Simulation summary

| Compound | Space group | System | Functional | Result |
|---|---|---|---|---|
| Cs3O | P6_3/mcm, hexagonal | (10-10) slab, slab: large | r²SCAN | r²SCAN ΔE_ads(H) -0.04 eV; adsorption energy of CO calculated with the r²SCAN functional -0.31 eV; r2SCAN adsorption energy of H relative to that of CO 0.27 eV |
| Pd5In2Al | Pbam, orthorhombic | (2 0 1) slab, slab: large | r²SCAN | r²SCAN ΔE_ads(H) -0.47 eV; r²SCAN ΔE_ads(S) -1.17 eV; r²SCAN adsorption energy difference ΔE_H* − ΔE_S* 0.71 eV |
| westerveldite (FeAs) | - | (0 1 1) slab, slab: large | r²SCAN | r²SCAN ΔE_ads(H) 0.01 eV; adsorption energy of CO calculated with the r²SCAN functional -1.13 eV; r2SCAN adsorption energy of H relative to that of CO 1.14 eV |
| Mn3Fe2 | R-3m, rhombohedral | (01-15) slab | r²SCAN | r²SCAN ΔE_ads(H) -0.70 eV |